When a Zn atom (bonded to 4 O; 3.54 Å from the defect) at an O vacancy holding one H (charge +1; as H on metal; the missing O was bonded to 1 Ga and 3 Zn; nearest metals Ga at 1.7 Å, Zn at 2.0 Å, Zn at 2.3 Å, Zn at 2.4 Å and Zn at 3.4 Å) in amorphous Ga-Zn oxide (Ga:Zn = 1:5) is calculated with DFT (r2SCAN) (remark: not checked against measurements; a learned potential made the glass; without the cell's charged background, about 0.2 eV higher per unit of positive charge; with the core hole its sign may differ), the ΔE$_{B}$(Zn 1s, initial state) with respect to the pristine-film Zn average is 0.25 eV and the Zn 1s BE shift (initial state only, same atom, defective minus pristine) is 0.08 eV.
When a Zn atom (bonded to 4 O; 3.63 Å from the defect) at an O vacancy with one H 3.5 Å away (charge -1; as H on metal; the missing O was bonded to 2 Ga and 1 Zn; the metals nearest to the vacant site are Ga at 1.3 Å, Ga at 1.8 Å, Zn at 2.1 Å, Ga at 3.2 Å and Ga at 3.5 Å) in a-Ga-Zn-O (cation ratio Ga:Zn = 2:1) is calculated with DFT (r2SCAN) (remark: not checked against measurements; a learned potential made the glass; metals trap two of the electrons; without the cell's charged background, about 0.2 eV higher per unit of positive charge; with the core hole its sign may differ), the ΔE$_{B}$(Zn 1s, initial state) with respect to the pristine-film Zn average is 0.54 eV and the Zn 1s BE shift (initial state only, same atom, defective minus pristine) is 0.00 eV.
When a Zn atom (bonded to 4 O; 3.15 Å from the defect) at interstitial H (charge -1; as H on metal; nearest metals Zn at 1.6 Å, Ga at 1.8 Å, Zn at 2.4 Å, Ga at 3.0 Å and Zn at 3.1 Å) in amorphous Ga-Zn oxide (Ga:Zn = 1:1) is calculated with DFT (r2SCAN) (remark: not checked against measurements; a learned potential made the glass; usually not the lowest form at this charge; without the cell's charged background, about 0.2 eV higher per unit of positive charge; with the core hole its sign may differ), the ΔE$_{B}$(Zn 1s, initial state) with respect to the pristine-film Zn average is 0.24 eV and the Zn 1s BE shift (initial state only, same atom, defective minus pristine) is -0.20 eV.
When a Zn atom (neighbours O at 1.92, 1.93 and 2.06 Å; H at 1.65 Å; nearest metal Zn at 2.92 Å; 1.65 Å from the defect) at interstitial H (charge -1; as H on metal; nearest metals Zn at 1.6 Å, Ga at 1.8 Å, Ga at 2.6 Å, Ga at 3.2 Å and In at 3.2 Å) in In-Ga-Zn oxide (amorphous, 1:2:1 metal atomic ratio) is calculated with DFT (r2SCAN) (remark: not checked against measurements; a learned potential made the glass; usually not the lowest form at this charge; includes a lasting rearrangement of the glass; without the cell's charged background, about 0.2 eV higher per unit of positive charge; with the core hole its sign may differ), the ΔE$_{B}$(Zn 1s, initial state) with respect to the pristine-film Zn average is -0.06 eV and the Zn 1s BE shift (initial state only, same atom, defective minus pristine) is 0.01 eV.
When a Zn atom (bonded to 4 O; 3.28 Å from the defect) at interstitial H (charge +1; as a hydroxyl; nearest metals Zn at 2.3 Å, Zn at 2.5 Å, In at 2.7 Å, In at 2.7 Å and In at 2.7 Å) in a-In-Zn-O (cation ratio In:Zn = 1:2) is calculated with DFT (r2SCAN) (remark: not checked against measurements; a learned potential made the glass; without the cell's charged background, about 0.2 eV higher per unit of positive charge; with the core hole its sign may differ), the ΔE$_{B}$(Zn 1s, initial state) with respect to the pristine-film Zn average is -0.28 eV and the Zn 1s BE shift (initial state only, same atom, defective minus pristine) is 0.15 eV.
We ran DFT (r2SCAN) on a Zn atom (bonded to 3 O; 3.02 Å from the defect) at an O vacancy with one H 3.5 Å away (charge -1; as H on metal; the missing O was bonded to 1 In and 3 Zn; the metals nearest to the vacant site are In at 1.6 Å, Zn at 1.9 Å, Zn at 2.6 Å, Zn at 2.6 Å and Zn at 3.0 Å) in amorphous In-Zn oxide (In:Zn = 1:5) (remark: not checked against measurements; a learned potential made the glass; metals trap two of the electrons, and in HSE06 such forms are almost never as stable as charge +1; includes a lasting rearrangement of the glass; without the cell's charged background, about 0.2 eV higher per unit of positive charge; with the core hole its sign may differ) and found that its ΔE$_{B}$(Zn 1s, initial state) with respect to the pristine-film Zn average is 0.78 eV and its Zn 1s BE shift (initial state only, same atom, defective minus pristine) is 0.00 eV.
When a Zn atom (bonded to 4 O; 3.05 Å from the defect) at interstitial H (charge -1; as a hydroxyl; nearest metals Zn at 2.3 Å, Zn at 2.6 Å, In at 2.7 Å, In at 2.9 Å and In at 2.9 Å) in amorphous In-Ga-Zn oxide (In:Ga:Zn = 5:1:6) is calculated with DFT (r2SCAN) (remark: not checked against measurements; a learned potential made the glass; it may ionize in a larger cell; metals trap two of the electrons, and in HSE06 such forms are almost never as stable as charge +1; includes a lasting rearrangement of the glass; without the cell's charged background, about 0.2 eV higher per unit of positive charge; with the core hole its sign may differ), the ΔE$_{B}$(Zn 1s, initial state) with respect to the pristine-film Zn average is 0.08 eV and the Zn 1s BE shift (initial state only, same atom, defective minus pristine) is 0.23 eV.
When a Zn atom (bonded to 4 O; 3.51 Å from the defect) at interstitial H (charge -1; as H on metal; nearest metals Zn at 1.7 Å, Zn at 1.8 Å, In at 3.0 Å, Ga at 3.0 Å and In at 3.2 Å) in In-Ga-Zn oxide (amorphous, 2:1:2 metal atomic ratio) is calculated with DFT (r2SCAN) (remark: not checked against measurements; a learned potential made the glass; usually not the lowest form at this charge; without the cell's charged background, about 0.2 eV higher per unit of positive charge; with the core hole its sign may differ), the ΔE$_{B}$(Zn 1s, initial state) with respect to the pristine-film Zn average is -0.07 eV and the Zn 1s BE shift (initial state only, same atom, defective minus pristine) is 0.00 eV.
We ran DFT (r2SCAN) on a Zn atom (bonded to 4 O; 1.91 Å from the defect) at an O vacancy (charge 0; the missing O was bonded to 1 In and 3 Zn; nearest metals Zn at 1.9 Å, In at 2.2 Å, Zn at 2.3 Å, Zn at 2.3 Å and In at 3.3 Å) in a-In-Zn-O (cation ratio In:Zn = 2:1) (remark: not checked against measurements; a learned potential made the glass; includes a lasting rearrangement of the glass; with the core hole its sign may differ) and found that its ΔE$_{B}$(Zn 1s, initial state) with respect to the pristine-film Zn average is 0.40 eV and its Zn 1s BE shift (initial state only, same atom, defective minus pristine) is 0.26 eV.
We ran DFT (r2SCAN) on a Zn atom (bonded to 4 O; 3.81 Å from the defect) at an O vacancy (charge 0; the missing O was bonded to 4 In; nearest metals In at 1.8 Å, In at 1.9 Å, In at 2.3 Å, In at 2.8 Å and Zn at 3.8 Å) in In-Ga-Zn oxide (amorphous, 3:1:1 metal atomic ratio) (remark: not checked against measurements; a learned potential made the glass; the structure isn't a minimum in HSE06; includes a lasting rearrangement of the glass; with the core hole its sign may differ) and found that its ΔE$_{B}$(Zn 1s, initial state) with respect to the pristine-film Zn average is 0.10 eV and its Zn 1s BE shift (initial state only, same atom, defective minus pristine) is -0.04 eV.
When a Zn atom (bonded to 4 O; 2.29 Å from the defect) at an O vacancy with one H 4.2 Å away (charge -1; as H on metal; the missing O was bonded to 1 Ga and 3 Zn; the metals nearest to the vacant site are Zn at 1.4 Å, Zn at 1.4 Å, Zn at 1.6 Å, Zn at 3.4 Å and Zn at 3.4 Å) in In-Ga-Zn oxide (amorphous, 1:3:6 metal atomic ratio) is calculated with DFT (r2SCAN) (remark: not checked against measurements; a learned potential made the glass; metals trap two of the electrons, and in HSE06 such forms are almost never as stable as charge +1; without the cell's charged background, about 0.2 eV higher per unit of positive charge; with the core hole its sign may differ), the ΔE$_{B}$(Zn 1s, initial state) with respect to the pristine-film Zn average is -0.32 eV and the Zn 1s BE shift (initial state only, same atom, defective minus pristine) is -0.46 eV.
When a Zn atom (bonded to 4 O; to 5 O without the defect; 3.08 Å from the defect) at an O vacancy holding one H (charge -1; as H on metal; the missing O was bonded to 2 In and 2 Zn; nearest metals In at 2.2 Å, In at 2.3 Å, Zn at 2.4 Å, Ga at 2.9 Å and Zn at 3.0 Å) in In-Ga-Zn oxide (amorphous, 2:1:3 metal atomic ratio) is calculated with DFT (r2SCAN) (remark: not checked against measurements; a learned potential made the glass; it may ionize in a larger cell; metals trap two of the electrons, and in HSE06 such forms are almost never as stable as charge +1; without the cell's charged background, about 0.2 eV higher per unit of positive charge; with the core hole its sign may differ), the ΔE$_{B}$(Zn 1s, initial state) with respect to the pristine-film Zn average is 0.42 eV and the Zn 1s BE shift (initial state only, same atom, defective minus pristine) is 0.41 eV.